With r²SCAN, we obtain for Ti5C4O2 in R-3m a magnetization M of 0.00 Bohr magnetons per atom. Calculations on tetragonal MgCdZnF6 in P42nm, no. 102 with r²SCAN yield a magnetization M of 0.00 Bohr magnetons per atom. With r2SCAN+rVV10, we obtain for (H3O)3(NO2)(NO3)4 in P63 a magnetization M of 0.00 Bohr magnetons per atom. Calculations on SrCu11Cd6AlGe5Te24 in P1 with r²SCAN yield a magnetization M of 0.00 Bohr magnetons per atom. Calculations on monoclinic LiZr4Zn7 in P2/m, no. 10 with r²SCAN yield a magnetization M of 0.37 Bohr magnetons per atom. With r²SCAN, we obtain for rhombohedral Ag3HgRu4O12 in R3, no. 146 (remark: the magnetic order is undecided) a magnetization M of 0.01 Bohr magnetons per atom. With r²SCAN, we obtain for hexagonal ErNi2Al in P63/mmc, no. 194 (remark: 4f moments left out) a magnetization M of 0.00 Bohr magnetons per atom. With r²SCAN, we obtain for orthorhombic CuBeAl2GeAs3S2 in C222, no. 21 a magnetization M of 0.00 Bohr magnetons per atom. Calculations on rhombohedral RbLaF4 in R-3m, no. 166 with r2SCAN+U yield a magnetization M of 0.00 Bohr magnetons per atom. Calculations on tetragonal SrO2 in I4/mmm, no. 139 with HSE06 yield a magnetization M of 0.00 Bohr magnetons per atom. Calculations on tetragonal Zr8TiNbZn2Sb4 in I-42m, no. 121 with r²SCAN yield a magnetization M of 0.00 Bohr magnetons per atom. Calculations on Hg3ZnF4 in R-3 with r2SCAN+rVV10 yield a magnetization M of 0.00 Bohr magnetons per atom. Calculations on tetragonal LaOBr in I4/mmm, no. 139 with r²SCAN yield a magnetization M of 0.00 Bohr magnetons per atom. With r²SCAN, we obtain for YSc2CdN in P4/mmm a magnetization M of 0.00 Bohr magnetons per atom. Calculations on trigonal MgTiV4O9 in P-3, no. 147 with HSE06 (remark: the magnetic order is undecided) yield a magnetization M of 0.00 Bohr magnetons per atom. Calculations on HfZr3I4F12 in C2/m with r²SCAN yield a magnetization M of 0.00 Bohr magnetons per atom.